According to GGA-PBE, a (10-10) slab of Al3In3P3Sb2As in P31m (12.6 Å slab) has an electron affinity of 4.0 eV.
At the GGA-PBEsol level, CoTe in P63/mmc shows a density of states within about 0.2 eV of the Fermi level of 0.798 states/eV per atom and a mean Fermi velocity of 3.902 10⁵ m/s.
At the PBEsol+D3 level, a (001) slab of CuSr2O4 in I4/mmm (18.3 Å slab) shows a work function of 3.8 eV.
At the r²SCAN level, a (100) slab of AlGa2SbAs2 in I-4m2 (6.2 Å slab) shows an electron affinity of 4.8 eV.
At the PET-MAD-S 1.6 (machine-learned potential) level, a neutral C vacancy defect (site 1 of 2) in Ta2HfC3 in Immm (30-atom simulation cell, with respect to the elemental phases) shows a defect formation energy of 1.1 eV.
According to GGA-PBEsol, a (100) slab of Hg3CdMgS5 in Imm2 (8.3 Å slab) has an electron affinity of 4.6 eV.
According to GGA-PBE, Zr3NbC4 in R-3m has a lattice constant a of 3.286 Å, a lattice constant c of 32.24 Å, a density of 6.849 g/cm³, a mean distance to the nearest neighbour of 2.312 Å and a shortest distance between two atoms of 2.275 Å.
According to GGA-PBE, P substituting for Se in B2CSe in R3m (1 in 7) (remark: doubtful: the moment doesn't fit the electron count, so bands are partly filled on this k-mesh) has a theoretical gap between filled and empty levels of 0.000 eV.
At the r²SCAN level, a (100) slab of Zn2CdS2Se in I-4m2 (9.9 Å slab) shows a mean distance to the nearest neighbour of 2.365 Å, a distance between the film's outermost nuclei of 8.359 Å and a shortest distance between two atoms of 2.275 Å.
According to GGA-PBEsol, a (010) slab of ZnSiS3 in Cc (11.1 Å slab) has a surface energy of 0.5 J/m².
According to GGA-PBE, a neutral O vacancy defect (next to 2 Si) in GeSiN2O in Cm (30-atom simulation cell, with respect to the elemental phases) (remark: doubtful) has a defect formation energy of 5.6 eV.
According to GGA-PBE, a (110) slab of cubic SrF2 (6.1 Å slab) has an ionization potential of 5.7 eV. In experiments on SrF2 (Fm-3m), the ionisation energy is 10.96 eV (printed as work function, Fermi energy plus half the gap).
At the PBE+D3(BJ) level, a freestanding sheet of HfSSe in Cm (2L) shows an electron affinity of 5.1 eV.
At the MACE-MPA-0 (machine-learned potential) level, a (11-20) slab of AlIn2Sb3 in P3m1 (9.1 Å slab) shows a surface energy of 0.4 J/m².
According to r²SCAN, a sheet of NiGa2S4 has an ionization potential of 4.9 eV.
At the GGA-PBE level, a substitutional Pb impurity at the Sb site in a sheet of SbNbSe4 (25% Pb-doped, at an in-plane biaxial strain of +3%) shows a height between the outermost atoms of 3.335 Å, a mean distance from the doped site to its 6 nearest neighbours of 3.022 Å and a change in area per atom of 0.000 %.